| compound | symmetry | functional | electron effective mass m* [m_e] |
|---|---|---|---|
| Zn3ScAlO6 | R3m | DFT-r2SCAN | 0.38 |
| Na4ZrMo4O16 (sodium zirconium molybdenum oxide) | I41/a, No. 88 | DFT-r2SCAN | 5.50 |
| HfZr2Ni4Bi2Sb2 | I-42m, No. 121 | DFT-r2SCAN | 0.44 |
| CsSrAsCl6 | P312, No. 149 | r2SCAN+rVV10 | 1.90 |
| Rb2PdCl3F | Amm2 | r2SCAN+rVV10 | 1.30 |
| beta-VO(SO4) | - | r2SCAN+U | 1.70 |
| C4H2Cl2N2 | P21/c, No. 14 | r2SCAN+rVV10 | 5.90 |
| CsRb2MgF5 (cesium rubidium magnesium fluoride) | Immm, No. 71 | DFT-r2SCAN | 0.58 |
| irarsite (IrAsS) | P213, No. 198 | DFT-r2SCAN | 0.72 |
| Sr2YbAsCl3 | P4/mmm, No. 123 | r2SCAN+rVV10 | 0.43 |
| CsPr2Ag3Te5 | Cmcm | r2SCAN+rVV10 | 0.51 |
| CaZn2Br6·6H2O | C2/m, No. 12 | r2SCAN+rVV10 | 0.40 |